DFT results

TASK gives interstitial H in the near-interface region of the Al₂O₃/Al₀.₂₅Ga₀.₇₅N(0001) system (2.4 Å into the Al0.25Ga0.75N from interface 2, the N face, (000-1), of Al0.25Ga0.75N against Al2O3, bonded to 1 N at charge +1, bonded to 2 Al + 1 Ga at charge -1) (remark: one site in one model; a metastable level in HSE06; the same calculation in HSE06 missed its lab check) an energy of the 0/-1 transition level relative to the valence-band edge of Al₀.₂₅Ga₀.₇₅N of 1.38 eV.
TASK gives an Al vacancy near the interface of SiO2 on the polar faces of Al0.25Ga0.75N (3.9 Å into the Al0.25Ga0.75N from interface 2, the N face, (000-1), of Al0.25Ga0.75N against SiO2, at a site bonded to 4 N) (remark: one site in one model; a metastable level in HSE06; the same calculation in HSE06 missed its lab check) an energy of the 0/-1 transition level relative to the valence-band edge of Al₀.₂₅Ga₀.₇₅N of 1.20 eV.
DFT-r2SCAN predicts that a Ga dangling bond (backed by three N) with added F near the interface of Si3N4 on the polar faces of Al0.25Ga0.75N (0.6 Å into the Al0.25Ga0.75N from interface 1, the metal face, (0001), of Al0.25Ga0.75N against Si3N4) (remark: one site in one model; one charge is only metastable; the glass itself may hold the carrier; a lower structure may be missing; the passivant also bonds to other atoms; involves a charge at which the stack's own anions bond to each other; the carrier is trapped on other atoms nearby; the same calculation in HSE06 missed its lab check) has an energy of the +2/+1 transition level relative to the valence-band edge of Al₀.₂₅Ga₀.₇₅N of -0.10 eV.